DFT results

BaAlGeH in P3m1, no. 156, +1.6% uniaxial deformation along [0001], cell otherwise fixed / GGA-PBEsol / strain energy per atom 0.918 meV/atom / uniaxial stress (tension positive) 0.966 GPa
AlBAs2 in P-4m2, no. 115, +1% uniaxial deformation along [100], cell otherwise fixed / GGA-PBEsol / strain energy per atom 0.994 meV/atom / uniaxial stress (tension positive) 1.802 GPa